r2SCAN+U run on monoclinic Ba₁₆Mn₁₆O₄₁ in C2/m, monoclinic (remark: the magnetic order is undecided) finished: net magnetic moment μ = 0.85 Bohr magnetons per atom
r2SCAN run on monoclinic Ba₂ScAlSiO₇ in P2₁/m, monoclinic finished: net magnetic moment μ = 0.00 Bohr magnetons per atom
r2SCAN run on orthorhombic MoSi₂ (moly disilicide) in Fddd, orthorhombic finished: net magnetic moment μ = 0.00 Bohr magnetons per atom
r2SCAN run on tetragonal PaPt₃Ge in I4mm, tetragonal finished: net magnetic moment μ = 0.11 Bohr magnetons per atom